scalar-relativistic r2SCAN predicts that an isolated neutral Al–Re atom pair (lowest electronic state found, positive when Re carries the partial positive charge) has an electric dipole moment μ(r = 2 Å) of 0.57 D and an electric dipole moment μ(r = 2.2 Å) of 0.59 D.
ωB97X-D3(BJ) predicts that gaseous CoH(CH2CHCH2)(OH)(CO)2 (remark: a species has a lower, rearranged form) has a total dipole moment of 2.61 D.
ωB97M-V without VV10//ωB97X-D3(BJ) predicts that gaseous RuH(CO) (name: carbonylhydridoruthenium) has a permanent dipole moment of 4.01 D.
ωB97M-V without VV10//ωB97X-D3(BJ) predicts that gaseous SnCl2(OMe) (name: dichloro(methoxo)tin) has a permanent dipole moment of 2.65 D.
ωB97X-D3(BJ) gives gaseous CH3CH2OSiH2CH2SiH2CH3 a total dipole moment of 1.14 D.
ωB97M-V without VV10//ωB97X-D3(BJ) predicts that gaseous AlH2(NEtMe) (name: (ethylmethylamido)dihydridoaluminium) has a permanent dipole moment of 1.05 D.
scalar-relativistic r2SCAN gives an isolated pair of neutral Be and Co atoms (lowest electronic state found, positive if the Co end is positive) an electric dipole moment μ(r = 0.8 Å) of -2.45 D, an electric dipole moment μ(r = 0.9 Å) of -0.99 D, an electric dipole moment μ(r = 1 Å) of 0.24 D, an electric dipole moment μ(r = 1.1 Å) of 0.27 D, an electric dipole moment μ(r = 1.2 Å) of 0.67 D and an electric dipole moment μ(r = 1.3 Å) of 0.91 D.
ωB97M-V without VV10//ωB97X-D3(BJ) predicts that gaseous ZrF(NH2) (name: amidofluorozirconium) (remark: a ground state's spin is unsure) has a permanent dipole moment of 2.25 D.
scalar-relativistic r2SCAN predicts that an isolated neutral Cl–Zr atom pair (lowest electronic state found, positive when Zr carries the partial positive charge) has an electric dipole moment μ(r = 2 Å) of 2.55 D.
ωB97X-D3(BJ) predicts that gaseous MoO2(OC6H5)Cl has a total dipole moment of 3.42 D.
scalar-relativistic r2SCAN predicts that an isolated pair of neutral In and Cs atoms (lowest electronic state found, positive if the Cs end is positive) has an electric dipole moment μ(r = 1.4 Å) of 6.08 D, an electric dipole moment μ(r = 1.5 Å) of 6.43 D, an electric dipole moment μ(r = 1.6 Å) of 6.68 D, an electric dipole moment μ(r = 1.8 Å) of 6.94 D, an electric dipole moment μ(r = 2 Å) of 7.03 D and an electric dipole moment μ(r = 2.2 Å) of 7.10 D.
PBE0-D3(BJ) predicts that gaseous SnMe3(CH2SiMe3) has a dipole moment μ of 0.19 D, an E_HOMO of -7.29 eV, a calculated frontier orbital energy gap of 6.90 eV, an E_ZPE of 644.4 kJ/mol, a S°(298 K) of 563 J/(mol K) and a harmonic wavenumber of the strongest infrared band of 778 cm^-1.
PBE0-D3(BJ) gives gaseous SnCl3(NC4H8) (NC4H8: pyrrolidino) a dipole moment μ of 3.35 D, an E_HOMO of -7.17 eV, a calculated frontier orbital energy gap of 4.89 eV, an E_ZPE of 322.4 kJ/mol, a S°(298 K) of 465 J/(mol K) and a harmonic wavenumber of the strongest infrared band of 2977 cm^-1.
ωB97X-D3(BJ) predicts that gaseous MoHI(CO)5 has a total dipole moment of 2.88 D.
ωB97M-V without VV10//ωB97X-D3(BJ) gives gaseous IF5 (name: iodine pentafluoride) a permanent dipole moment of 2.40 D.
PBE0-D3(BJ) gives gaseous As(vinyl)Cl2 a dipole moment μ of 2.95 D, an E_HOMO of -7.89 eV, a calculated frontier orbital energy gap of 6.22 eV, an E_ZPE of 118.0 kJ/mol, a S°(298 K) of 358 J/(mol K) and a harmonic wavenumber of the strongest infrared band of 384 cm^-1.
PBE0-D3(BJ) predicts that gaseous CH3NCHC(CH2)OH has a total dipole moment of 2.55 D, an E_HOMO of -6.78 eV, a calculated HOMO-LUMO gap (E_LUMO − E_HOMO) of 5.52 eV, a ZPVE of 282.3 kJ/mol and a S°(298 K) of 329 J/(mol K).
scalar-relativistic r2SCAN gives an isolated neutral As–Pd atom pair (lowest electronic state found, positive when Pd carries the partial positive charge) an electric dipole moment μ(r = 0.3 Å) of -1.98 D, an electric dipole moment μ(r = 0.35 Å) of -1.14 D, an electric dipole moment μ(r = 0.4 Å) of -0.85 D, an electric dipole moment μ(r = 0.45 Å) of -0.30 D, an electric dipole moment μ(r = 0.5 Å) of -1.58 D and an electric dipole moment μ(r = 0.6 Å) of -1.82 D.
PBE0-D3(BJ) predicts that gaseous Zr(NMe2)4 has a dipole moment μ of 0.20 D, an E_HOMO of -5.68 eV, a calculated frontier orbital energy gap of 5.37 eV, an E_ZPE of 851.0 kJ/mol, a S°(298 K) of 625 J/(mol K) and a harmonic wavenumber of the strongest infrared band of 2960 cm^-1.
scalar-relativistic r2SCAN gives an isolated pair of neutral Mg and Zr atoms (lowest electronic state found, positive if the Zr end is positive) an electric dipole moment μ(r = 0.2 Å) of 0.12 D, an electric dipole moment μ(r = 0.25 Å) of 1.79 D, an electric dipole moment μ(r = 0.3 Å) of 2.14 D, an electric dipole moment μ(r = 0.35 Å) of 2.85 D, an electric dipole moment μ(r = 0.4 Å) of 3.74 D and an electric dipole moment μ(r = 0.45 Å) of 4.58 D.
ωB97M-V without VV10//ωB97X-D3(BJ) gives gaseous PdBr (name: palladium monobromide) a permanent dipole moment of 5.02 D.
PBE0-D3(BJ) predicts that gaseous Si(NHEt)(OMe)3 has a dipole moment μ of 1.06 D, an E_HOMO of -6.85 eV, a calculated frontier orbital energy gap of 6.64 eV, an E_ZPE of 557.5 kJ/mol, a S°(298 K) of 513 J/(mol K) and a harmonic wavenumber of the strongest infrared band of 1150 cm^-1.
ωB97X-D3(BJ) gives gaseous CrO2Cl2 a total dipole moment of 0.34 D.
ωB97X-D3(BJ) predicts that gaseous Ru(cyclo[C(CH2CH2)CHCHCHCHCH])(chd) (chd: 1,3-cyclohexadiene) has a total dipole moment of 2.19 D.
ωB97X-D3(BJ) predicts that gaseous Cu(CH3CH(CH3)O) has a total dipole moment of 3.99 D.
ωB97M-V without VV10//ωB97X-D3(BJ) gives gaseous Hdmap (name: 1-dimethylamino-2-propanol) a permanent dipole moment of 2.53 D and a mean static electronic polarizability ⟨α⟩ of 11.9 Å³.
ωB97M-V without VV10//ωB97X-D3(BJ) gives gaseous Ta(OEt)4 (name: tetraethoxotantalum) a permanent dipole moment of 1.79 D.
ωB97M-V without VV10//ωB97X-D3(BJ) gives gaseous MoH(CO)3 (name: tricarbonylhydridomolybdenum) a permanent dipole moment of 3.19 D.
scalar-relativistic r2SCAN gives an isolated pair of neutral Ni and Sr atoms (lowest electronic state found, positive if the Sr end is positive) an electric dipole moment μ(r = 1.2 Å) of 4.40 D, an electric dipole moment μ(r = 1.3 Å) of 4.46 D, an electric dipole moment μ(r = 1.4 Å) of 4.43 D, an electric dipole moment μ(r = 1.5 Å) of 4.39 D, an electric dipole moment μ(r = 1.6 Å) of 4.37 D and an electric dipole moment μ(r = 1.8 Å) of 4.45 D.
ωB97M-V without VV10//ωB97X-D3(BJ) gives gaseous Si(nBu)F3 (name: butyltrifluorosilane) a permanent dipole moment of 2.72 D.
PBE0-D3(BJ) gives gaseous ZrEt(OMe)3 a dipole moment μ of 1.82 D, an E_HOMO of -6.39 eV, a calculated frontier orbital energy gap of 6.05 eV, an E_ZPE of 491.8 kJ/mol, a S°(298 K) of 543 J/(mol K) and a harmonic wavenumber of the strongest infrared band of 1208 cm^-1.
scalar-relativistic r2SCAN gives an isolated neutral As–Ta atom pair (lowest electronic state found, positive when Ta carries the partial positive charge) an electric dipole moment μ(r = 0.8 Å) of 3.31 D, an electric dipole moment μ(r = 0.9 Å) of 3.00 D, an electric dipole moment μ(r = 1 Å) of 0.41 D, an electric dipole moment μ(r = 1.1 Å) of 0.58 D, an electric dipole moment μ(r = 1.2 Å) of -1.37 D and an electric dipole moment μ(r = 1.3 Å) of -0.83 D.